Computed values

## InGaZnO₄ (amorphous, low density, 5.53 g/cm³), O atom (bonded to 1 In, 1 Ga and 1 Zn at 1.79 to 2.06 Å), quenched sample no. 7, free of defects
r2SCAN results
remark: such values missed their lab check; a learned potential made the glass
quadrupole coupling C_Q of ¹⁷O: 5.32 MHz
field-gradient asymmetry η: 0.67

## pair of neutral Co and Se atoms in vacuum, most stable electronic state found, E = 0 for the dissociated atoms
scalar-relativistic CCSD(T) results
remark: not checked against measurements; less sure, as one determinant describes the pair poorly
interaction energy (0.9 Å apart): 167.5 eV
interaction energy (1.8 Å apart): -1.406 eV
interaction energy (2 Å apart): -2.554 eV